Computed values

orthorhombic Sc7Ir2S2 (Imm2) / r²SCAN / L* value: 70 / a* (CIELAB colour): 4 / color parameter b*: 8 / C*: 9
orthorhombic TiIr2Al8 (Immm) / r²SCAN / L* value: 74 / a* (CIELAB colour): 5 / color parameter b*: -2 / C*: 5
monoclinic Cu8Zn3 (C2/m) / r²SCAN / L* value: 92 / a* (CIELAB colour): 1 / color parameter b*: 29 / C*: 29
tetragonal MgFe2P2 (I4/mmm) / r²SCAN / L* value: 72 / a* (CIELAB colour): 0.00 / color parameter b*: 7 / C*: 7
NbAu3Zn2 (P4/mmm) / r²SCAN / L* value: 78 / a* (CIELAB colour): 3 / color parameter b*: 1 / C*: 3
cubic HfNiCuAl (F-43m) / r²SCAN / L* value: 70 / a* (CIELAB colour): 3 / color parameter b*: 6 / C*: 7
hexagonal MgPtIn (P-62m) / r²SCAN / L* value: 88 / a* (CIELAB colour): -1 / color parameter b*: 8 / C*: 8
tetragonal Rh5AgGa4 (P4/mmm) / r²SCAN / L* value: 76 / a* (CIELAB colour): 0.00 / color parameter b*: 0.00 / C*: 0.00
tetragonal BaAgInGe2 (I-4m2) / r²SCAN / L* value: 76 / a* (CIELAB colour): -2 / color parameter b*: 0.00 / C*: 2
cubic MgRhCu2 (F-43m) / r²SCAN / L* value: 80 / a* (CIELAB colour): 2 / color parameter b*: 3 / C*: 4
Y3Cu (Immm) / r²SCAN / L* value: 75 / a* (CIELAB colour): 0.00 / color parameter b*: -2 / C*: 2
ZrCrMn (Imma) / r²SCAN / L* value: 79 / a* (CIELAB colour): -2 / color parameter b*: 3 / C*: 4
RhPt5B3 (C2/m) / r²SCAN / L* value: 74 / a* (CIELAB colour): 1 / color parameter b*: 7 / C*: 7
tetragonal Zr6RuZn (I4/mmm) / r²SCAN / L* value: 82 / a* (CIELAB colour): 0.00 / color parameter b*: 7 / C*: 7
Li3Zn2Sn4 (P63/mmc) / r²SCAN / L* value: 76 / a* (CIELAB colour): -4 / color parameter b*: -2 / C*: 5
orthorhombic MgAuIn2 (Cmcm) / r²SCAN / L* value: 89 / a* (CIELAB colour): -2 / color parameter b*: -1 / C*: 2
orthorhombic ordered Ta0.2Nb0.8C (Immm) / r²SCAN / L* value: 72 / a* (CIELAB colour): 3 / color parameter b*: 13 / C*: 13
Hf2Ta2Rh (I4/mmm) / r²SCAN / L* value: 78 / a* (CIELAB colour): 3 / color parameter b*: 0.00 / C*: 3
orthorhombic Mg5Cu6Zn (Immm) / r²SCAN / L* value: 89 / a* (CIELAB colour): -6 / color parameter b*: -3 / C*: 6
monoclinic Mg2ZnGa (P21/m) / r²SCAN / L* value: 89 / a* (CIELAB colour): 2 / color parameter b*: -3 / C*: 4
cubic SrNiGe (P213) / r²SCAN / L* value: 79 / a* (CIELAB colour): -2 / color parameter b*: 4 / C*: 4
cubic Ta6Cu8Be15 (Fm-3m) / r²SCAN / L* value: 80 / a* (CIELAB colour): 0.00 / color parameter b*: 5 / C*: 5
monoclinic Y6BSe5 (C2/m) / r²SCAN / L* value: 55 / a* (CIELAB colour): 5 / color parameter b*: 7 / C*: 9
tetragonal Y2Co2Ag (P4/mbm) / r²SCAN / L* value: 78 / a* (CIELAB colour): 0.00 / color parameter b*: 0.00 / C*: 0.00